Task: estimate the r2SCAN meta-GGA result for an In atom (bonded to 5 O; 3.88 Å from the defect) at interstitial H (charge -1; as H on metal; nearest metals Zn at 1.7 Å, Zn at 1.8 Å, In at 2.2 Å, Zn at 3.3 Å and Zn at 3.3 Å) in amorphous In-Zn mixed oxide with a molar In-to-Zn ratio of 1:1 (remark: not checked against measurements; a learned potential made the glass; usually not the lowest form at this charge; includes a lasting rearrangement of the glass; without the cell's charged background, about 0.2 eV higher per unit of positive charge; with the core hole its sign may differ).
Answer: In 1s binding energy shift without final-state effects, relative to the In average in the defect-free film 0.09 eV and In 1s binding energy shift in the initial-state approximation, relative to the same atom without the defect 0.15 eV

Q: What does rev-vdW-DF2//r²SCAN+rVV10 give for the removal of one surface atom as AlBr3(g) on AlN(0001), with NH2 on three in four of the top Al atoms and NH3 on the rest, after replacing 3.0 NH2 per nm² by Br (1.00 nm² cell) (remark: not checked against measurements; a rebuilt layer, which a real surface needn't reach; an upper bound; the polar slab has an unscreened field)?
A: The lowest-energy removal cost among the sites examined, any ligands taken off the surface is 5.41 eV.

Q: What does ωB97M-V//ωB97X-D3(BJ) give for gaseous GaHCl2 (name: dichlorohydridogallium)?
A: The VIE is 11.64 eV.

Q: What does optB88-vdW//rev-vdW-DF2 give for the elementary step CH2NCH* → CH2* + HCN* on HfN(100) with mixed Hf/N termination (remark: the same calculation in rev-vdW-DF2 missed its lab check; the program warned about an electronic state)?
A: The activation energy from the adsorbed reactant is 0.75 eV.